Q: What does r²SCAN shifted to the HSE06 gap give for CsRbK$_2$V$_2$O$_7$ (C2/m)?
A: The zero-frequency electronic refractive index is 1.75, the high-frequency dielectric constant is 3.08, the index of refraction at 589 nm is 1.79, the long-wavelength birefringence is 0.092, the 589 nm birefringence is 0.098 and the Abbe coefficient is 30.

Task: estimate the r²SCAN+rVV10 shifted to the HSE06 gap result for C$_{18}$H$_{32}$O$_{22}$Y$_2$ (P-1).
Answer: zero-frequency electronic refractive index 1.72, high-frequency dielectric constant 2.97, index of refraction at 589 nm 1.81, long-wavelength birefringence 0.324, 589 nm birefringence 0.431 and Abbe coefficient 10

Q: What does r²SCAN shifted to the HSE06 gap give for Sr$_2$Y$_2$Cu$_2$O$_7$ (Ima2)?
A: The zero-frequency electronic refractive index is 2.11, the high-frequency dielectric constant is 4.46, the index of refraction at 589 nm is 2.23, the long-wavelength birefringence is 0.288, the 589 nm birefringence is 0.402 and the Abbe coefficient is 11.

Task: estimate the r²SCAN shifted to the HSE06 gap result for Ca3Ta2O8 (Cmce).
Answer: zero-frequency electronic refractive index 1.82, high-frequency dielectric constant 3.30, index of refraction at 589 nm 1.84, long-wavelength birefringence 0.032, 589 nm birefringence 0.033 and Abbe coefficient 45

Q: What does r²SCAN+U shifted to the HSE06 gap give for Na3CoF7 (Cm)?
A: The zero-frequency electronic refractive index is 1.63, the high-frequency dielectric constant is 2.65, the long-wavelength birefringence is 0.187, the 589 nm birefringence is 2.473, the direct absorption edge (α = 1 μm⁻¹) is 2.08 eV and the computed absorption threshold measured from the band-gap energy is 0.01 eV.

Q: What does r²SCAN shifted to the HSE06 gap give for SrAgP3O9 (P-1)?
A: The zero-frequency electronic refractive index is 1.63, the high-frequency dielectric constant is 2.65, the index of refraction at 589 nm is 1.64, the long-wavelength birefringence is 0.026, the 589 nm birefringence is 0.027 and the Abbe coefficient is 73.

Task: estimate the r²SCAN+rVV10 shifted to the HSE06 gap result for Ge$_3$AsP$_2$ (C2/m).
Answer: zero-frequency electronic refractive index 3.41, high-frequency dielectric constant 11.6, index of refraction at 589 nm 3.94, long-wavelength birefringence 0.030, 589 nm birefringence 0.374 and direct absorption edge (α = 1 μm⁻¹) 1.58 eV

Task: estimate the r²SCAN+rVV10 shifted to the HSE06 gap result for K$_8$As$_2$Te (Immm).
Answer: zero-frequency electronic refractive index 2.34, high-frequency dielectric constant 5.47, index of refraction at 589 nm 2.68, long-wavelength birefringence 0.038, 589 nm birefringence 0.287 and direct absorption edge (α = 1 μm⁻¹) 1.32 eV